Simulation summary

| Compound | Space group | Case | Functional | Result |
|---|---|---|---|---|
| hexagonal GaBr₂I | P6₃/mmc | - | DFT-HSE06 | average volume per atom 43.5 Å³/atom |
| hexagonal CsBrF₂ | P6₃/mmc | - | WC | m_e* 1.23 m0 |
| hexagonal TiW₄TaN₆ | P6̄m2 | - | MACE-MPA-0 (machine-learned potential) | elastic stiffness c44 110.8 GPa; isotropic Poisson ratio (VRH) 0.329; polycrystalline longitudinal sound velocity 6.396 km/s; polycrystalline shear wave velocity 3.227 km/s; Debye temperature from elastic constants 499.4 K |
| La4PdAg3 | Pmm2 | +1.5% biaxial strain in the (001) plane | r2SCAN+SOC | D(E) averaged from about 0.2 eV below to about 0.2 eV above E_F 0.902 states/eV per atom |